Simulation summary

the reaction Al(CH3)3* → Al(CH3)2* + CH3* on Mo(321) precovered with 7.2 CH3 per nm² (1.11 nm² cell) was studied in r2SCAN+rVV10//rev-vdW-DF2 (remark: the same calculation in rev-vdW-DF2 missed its lab check on clean surfaces' barriers; the saddle has no imaginary mode on a rigid slab; the layer rearranges into a higher form than its reference, and a lower one may exist; the search may have missed a lower arrangement of the layer; it binds differently on the clean surface; the clean surface's value is doubtful), where its difference in gas-referenced transition-state energy between the covered and clean surfaces (covered − clean) equals 2.88 eV.
the reaction AlH3(N(CH3)3)* → AlH3* + N(CH3)3* on Rh(111) precovered with 1.9 acac per nm² (1.57 nm² cell, acac: acetylacetonate) was studied in rev-vdW-DF2 (remark: this method missed its lab check on clean surfaces' barriers; the barrier may be too high, as the path starts above the reactants' lowest state; the clean surface was searched harder than the layer; only an estimate, as no saddle converged; the clean surface's cell may differ in width), where its difference in gas-referenced transition-state energy between the covered and clean surfaces (covered − clean) equals 1.04 eV.
the reaction Ru(acac)2(CO)2* → Ru(acac)(CO)2* + acac* on Ru(10-15) precovered with 5.9 CO per nm² (1.69 nm² cell, acac: acetylacetonate) was studied in optB88-vdW//rev-vdW-DF2 (remark: the same calculation in rev-vdW-DF2 missed its lab check on clean surfaces' barriers; the clean surface was searched harder than the layer; DFT didn't follow the whole path; it binds differently on the clean surface; the clean surface's value is doubtful), where its difference in gas-referenced transition-state energy between the covered and clean surfaces (covered − clean) equals 1.64 eV.